Computed values

1. Mg3Hg2Se5 [I-4m2]: the study of doping limits (r2SCAN+rVV10, against HSE06's band edges) upper limit of the Fermi level under n-type doping, measured down from the CBM -0.22 eV, p-type doping limit above the VBM 0.15 eV, larger of the doping-limit offsets E$_C$ − E$_{lim}$(n) and E$_{lim}$(p) − E$_V$ 0.15 eV